According to r²SCAN+rVV10, monoclinic Cs2Au2Se3 (cesium gold selenide) [C2/c, no. 15] has a field gradient Vzz (Cs) of 3.18 ×10²¹ V/m², a field gradient's asymmetry (Cs) of 0.42, a quadrupole coupling size (Cs) of 0.263 MHz and a highest NQR line (Cs) of 0.055 MHz. According to DFT (r2SCAN), tetragonal Sc2Ni3IrGe4 (scandium nickel iridium germanide) [P-4m2, no. 115] has a volume of 15.2 Å³/atom. According to hybrid DFT (HSE06), monoclinic Sr3Hf2VO9 (strontium hafnium vanadium oxide) [C2/m, no. 12] has a calculated least direct gap of 2.71 eV and a calculated band gap with spin-orbit coupling of 2.71 eV. At the DFT (r2SCAN) level, Y2MgRhO6 [P21/c] shows an electrons per atom (filled shells, Y 4d) of 1.2, a band centre from the valence band top (filled shells, Y 4d) of -3.70 eV, an electrons per atom (filled shells, Rh 4d) of 7.0, a band centre from the valence band top (filled shells, Rh 4d) of -3.32 eV, an electrons per atom (filled shells, O 2p) of 5.0 and a band centre from the valence band top (filled shells, O 2p) of -3.19 eV. According to DFT (r2SCAN), BaAg5In [I-4m2] has a plasma frequency of 4.12 eV, a rms Fermi velocity of 6.83 ×10⁵ m/s, a resistivity times mean free path of 21.6 ×10⁻¹⁶ Ω m², a lowest plasma frequency of 4.12 eV, a highest plasma frequency of 4.13 eV and a resistivity times mean free path along best axis of 21.4 ×10⁻¹⁶ Ω m². At the DFT (r2SCAN) level, tetragonal Hf-Pd-Ga compound Hf2PdGa2 [P4/mbm, no. 127] shows an electrons per atom (filled shells, Hf 5d) of 3.0, a band centre from the Fermi level (filled shells, Hf 5d) of -2.18 eV, an electrons per atom (filled shells, Pd 4d) of 9.1, a band centre from the Fermi level (filled shells, Pd 4d) of -3.59 eV, an electrons per atom (filled shells, Ga 4s) of 1.0 and a band centre from the Fermi level (filled shells, Ga 4s) of -7.15 eV. According to DFT (r2SCAN), orthorhombic CaLaGa3O7 (calcium lanthanum gallium oxide) [Cmm2, no. 35] has an electron mass (along b) of 0.41 m_e, an electron mass (along a) of 0.42 m_e and an electron mass (along c) of 0.44 m_e. According to r²SCAN+rVV10, monoclinic AmKGeS4 [P2_1, no. 4] has a magnetisation of 0.39 T. At the r²SCAN+rVV10 level, monoclinic Os2OCl8 [C2/m, no. 12] shows an energy above hull of 25 meV/atom, a cohesive energy of 3.49 eV/atom, a density of 4.15 g/cm³ and a formation energy with spin-orbit coupling of -0.717 eV/atom. At the r²SCAN+rVV10 level, monoclinic PdTe2O5 [C2/c, no. 15] shows a mean Bader basin volume (Pd) of 17.1 Å³, a mean Bader basin volume (Te) of 16.6 Å³ and a mean Bader basin volume (O) of 13.2 Å³. At the DFT (r2SCAN) level, Ba2ZnF8 [C2/m] shows a net moment of 0.00 μB/atom. At the r²SCAN+U level, hexagonal Cr3Sr5O12Cl [P6_3, no. 173] shows a nearest neighbours (Cr–O) of 1.69 Å, a nearest neighbours (Sr–O) of 2.45 Å and a nearest neighbours (Sr–Cl) of 3.11 Å. At the r²SCAN+rVV10 level, orthorhombic RbK2Sn2Cl7 (rubidium potassium tin chloride) [Imm2, no. 44] shows a mean Bader basin volume (Rb) of 30.2 Å³, a mean Bader basin volume (K) of 20.8 Å³, a mean Bader basin volume (Sn) of 24.6 Å³ and a mean Bader basin volume (Cl) of 35.5 Å³. According to DFT (r2SCAN), orthorhombic Y7Ir2S2 (yttrium iridium sulfide) [Imm2, no. 44] has a volume of 24.1 Å³/atom. According to r²SCAN+rVV10, C11H9ClN2O4 [P-1] has a mean Bader charge (C) of 0.12 e, a mean Bader charge (H) of 0.09 e, a mean Bader charge (O) of -0.55 e, a mean Bader charge (N) of 0.17 e and a mean Bader charge (Cl) of -0.23 e. According to r²SCAN+rVV10, monoclinic CsPb3Br7 (cesium lead bromide) [C2/m, no. 12] has a calculated least direct gap of 2.95 eV and a calculated band gap with spin-orbit coupling of 2.38 eV.